Within HISS, Y<sub>10</sub>PN (P2/m) is found to have a mean density of states in a window of roughly ±0.4 eV centred on E<sub>F</sub> of 0.986 states/eV per atom. NbTiMo2Si4 (Pm) was studied in DFT (PBEsol), where its K<sub>0</sub> equals 200 GPa. β-Bi<sub>2</sub>Ti<sub>4</sub>O<sub>11</sub> (-1% biaxial strain in the (001) plane) was studied in DFT (PBEsol) (remark: without LO-TO splitting), where its maximum zone-center phonon frequency (no LO-TO splitting) equals 886 1/cm. Ba<sub>2</sub>SrCaS<sub>4</sub> (P2/m) (+2.25% uniaxial strain along [100]) was studied in r2SCAN meta-GGA, where its softest optical mode frequency at q = 0 (negative if unstable) equals 68.48 1/cm. Within r2SCAN meta-GGA, K<sub>2</sub>NaH<sub>2</sub>F (Cm) is found to have a mean separation ⟨d⟩ between potassium and its 6 closest neighbors of 2.685 Å and a mean separation ⟨d⟩ between sodium and its 6 closest neighbors of 2.567 Å. Within DFT (PBEsol), SrLaN<sub>4</sub> (C2) is found to have a mean density of states in a window of roughly ±0.2 eV centred on E<sub>F</sub> of 0.496 states/eV per atom, a Hill shear modulus of 40.82 GPa, an aggregate Young's modulus Y (VRH) of 106.0 GPa, a free-carrier plasma energy averaged over all directions of 4.749 eV, an orientationally averaged ρλ figure of merit of 11.79 10⁻¹⁶ Ω m² and an isotropic Poisson ratio (VRH) of 0.298. BaSr<sub>3</sub>Te<sub>2</sub>Br<sub>4</sub> (Pm) was studied in rVV10, where its V/N equals 38.1 Å3/atom. MgScIrSn (F-43m) was studied in DFT-LDA, where its ΔH<sub>f</sub> equals -0.60 eV per atom. In3AlSb2As2 (C2) (at 1.5 GPa) was studied in r2SCAN meta-GGA (remark: without LO-TO splitting), where its maximum zone-center phonon frequency (no LO-TO splitting) equals 345 1/cm. B19 VPt (Pmma) was studied in MEAM (force field) (remark: without LO-TO splitting), where its maximum zone-center phonon frequency (no LO-TO splitting) equals 334 1/cm. Within r2SCAN meta-GGA, MgPdCuGa (F-43m) is found to have a mean density of states in a window of roughly ±0.2 eV centred on E<sub>F</sub> of 0.285 states/eV per atom and a mean carrier speed at the Fermi energy of 11.41 10⁵ m/s. Cs2Pt3Te4 (Fmmm) was studied in DFT (PBEsol), where its K<sub>0</sub> equals 18 GPa.